Computed values

At the RPBE harmonic vibrations level, Pt3Sn/Ir/Pt(111) under −0.5% strain at 160 °C shows a M-CO stretch of top-site CO of 480 cm⁻¹. According to RPBE harmonic vibrations, the Pd3Au/Pd(111) slab strained by +0.5% and held at 250 °C has a M-CO stretch of top-site CO of 431 cm⁻¹ and a C–O stretching frequency of atop CO of 2061 cm⁻¹. According to RPBE harmonic vibrations, the Pd3Sn/Rh(111) slab strained by +1.5% and held at 170 °C has a M-CO stretch of top-site CO of 399 cm⁻¹. At the RPBE harmonic vibrations level, the Pt3Sn/Pt(111) slab strained by +1.8% and held at 160 °C shows a M-CO stretch of top-site CO of 486 cm⁻¹.